Calculations on K on Ba's site in BaB2Se4 (Cc) with r2SCAN+rVV10 with HSE06 band edges (remark: further charges may be stable) yield a transition level ε(-1/0) measured from the VBM of 0.56 eV and a transition level ε(-1/0) measured down from the CBM of 2.36 eV.